Formula & Space group & System & Functional & Remark & Result \\
\hline
NbN & P6̄m2 & Ru solute, chemical-potential range limited by precipitation of the pure elements or by vacancies forming spontaneously, without other compounds as competing phases & PBEsol on r²SCAN geometries & the same calculation in r2SCAN missed its lab check; may not be converged with the cell's size; this route is in doubt & equilibrium E_a for N-vacancy-assisted diffusion from the ground-state site, Nb-rich 7.04 eV; equilibrium activation energy for diffusion by the N vacancy mechanism, relative to its most stable site (N-rich limit) 15.03 eV \\
TiN & Fm3̄m & Zn solute, chemical-potential range limited by precipitation of the pure elements or by vacancies forming spontaneously, without other compounds as competing phases & RPBE on r²SCAN geometries & the same calculation in r2SCAN missed its lab check & equilibrium E_a for N-vacancy-assisted diffusion from the ground-state site, Ti-rich 3.92 eV; equilibrium activation energy for diffusion by the N vacancy mechanism, relative to its most stable site (N-rich limit) 9.21 eV \\
ZrN & Fm3̄m & Sn solute, chemical-potential range limited by precipitation of the pure elements or by vacancies forming spontaneously, without other compounds as competing phases & r2SCAN & this method missed its lab check & equilibrium E_a for N-vacancy-assisted diffusion from the ground-state site, Zr-rich 3.64 eV; equilibrium activation energy for diffusion by the N vacancy mechanism, relative to its most stable site (N-rich limit) 10.29 eV \\
TaN & P6̄m2 & Co solute, chemical-potential range limited by precipitation of the pure elements or by vacancies forming spontaneously, without other compounds as competing phases & PBEsol on r²SCAN geometries & the same calculation in r2SCAN missed its lab check; this route is in doubt & equilibrium E_a for N-vacancy-assisted diffusion from the ground-state site, Ta-rich 6.19 eV; equilibrium activation energy for diffusion by the N vacancy mechanism, relative to its most stable site (N-rich limit) 14.20 eV \\